Simulation summary

Q: What does r²SCAN+D3(BJ) give for ordered Mo0.25W0.75S2 (Imm2, #44)?
A: The volume is 17.9 Å³/atom.

Q: What does PET-OMat-S (machine-learned potential) give for TiNi6Si (P4/mmm, #123)?
A: The energy of formation is -0.46 eV/atom.

Task: estimate the BEEF-vdW result for La2Mn2Al2C (C2/m, #12) (spins ferromagnetic).
Answer: net moment 0.43 μB/atom

Task: estimate the MACE-MPA-0 (machine-learned potential) result for Al2B6N5P3 (P3m1, #156).
Answer: energy of formation -0.51 eV/atom